With r2SCAN+rVV10, we obtain for trigonal ScGaHfS₅ [P3̄m1] a formation energy of -1.60 eV per atom.